| formula | symmetry | method | theoretical band gap [eV] |
|---|---|---|---|
| Ca1 O5 Ti2 | Pmmn | hybrid DFT (HSE06) | 4.83 |